DFT results

formula & space group & case & functional & remark & magnetic moment [μB/atom] & expt. \\
\hline
VIr & Pm-3m & - & AM05+SOC & - & 0.79 & - \\
cubic Fr$_{2}$MoAgI$_{6}$ & No. 225 & - & WC & - & 0.30 & - \\
tetragonal FeCo$_{2}$PdN & No. 123 & [110]–[001] shear strain: +3.38% & DFT (r2SCAN) & - & 1.33 & - \\
orthorhombic NiPd$_{5}$ & No. 65 & - & hybrid DFT (HSE06) & - & 0.52 & - \\
rhombohedral Pt$_{2}$Co$_{3}$ & No. 166 & - & MS1 & - & 1.20 & - \\
orthorhombic CuGeO$_{3}$ & No. 51 & - & DFT (LDA) & not the ground state & 0.11 & - \\
cubic MnAlTe & No. 216 & - & DFT (r2SCAN) & not the ground state & 1.33 & - \\
tetragonal Cu$_{2}$Co$_{2}$PtNi & No. 123 & under biaxial strain of +1% in the (001) plane & OFR2 & - & 0.70 & - \\
BaRuPb2O6 & R-3 & - & AM05+SOC & - & 0.15 & - \\
cubic CrRh$_{3}$ & No. 221 & - & DFT (PBEsol) & - & 0.29 & - \\
Fe₂ErSi₂ & I4/mmm & (001) biaxial strain, ε = +2% & DFT (PBEsol) & - & 0.62 & - \\
Ba3FeBi2O9 & P-3m1 & - & AM05+U & - & 0.31 & - \\
Sr3Fe2O5 & Immm & at 4 GPa & hybrid DFT (HSE06) & - & 0.80 & - \\
Mn2FeSn3 & Cmmm & - & DFT (LDA) & - & 0.90 & - \\
InGaV2As4 & Amm2 & - & DFT (PBEsol) & - & 0.49 & - \\
MnPb2 & I4/mcm & on the lattice of MnSn2 & DFT (r2SCAN) & - & 1.20 & - \\
trigonal AcCuTeO$_{6}$ & No. 149 & [11-20]–[0001] shear strain: +2.4% & PBEsol0 & - & 0.22 & - \\
MgMn2Se2Te & Imm2 & on the lattice of MgZn2Se2Te & TM & - & 1.67 & - \\
L12 MnPt$_{3}$ & - & under biaxial strain of -0.8% in the (110) plane & PBEsol+SOC & - & 1.03 & unstrained MnPt3 (Cu3Au type, Pm-3m): saturation moment per atom 1.01 μB (0 K, ordered state) \\
tetragonal CoPt$_{4}$ & No. 87 & - & revTPSS & - & 0.60 & - \\
L12 Ni3Fe & Pm-3m & +1.2% biaxial strain in the (001) plane & optB88-vdW & - & 1.16 & unstrained Ni3Fe (Cu3Au type, Pm-3m): saturation moment per atom 1.2 μB (ordered, approximate) \\
tetragonal MgTaCo$_{2}$ & No. 123 & under biaxial strain of +1.6% in the (001) plane & MS-B86bl & - & 0.34 & - \\
EuRhSi & P4/nmm & - & PBEsol+U & - & 2.45 & - \\
tetragonal Sc$_{3}$CoNiPt & No. 139 & - & hybrid DFT (HSE06) & - & 0.20 & - \\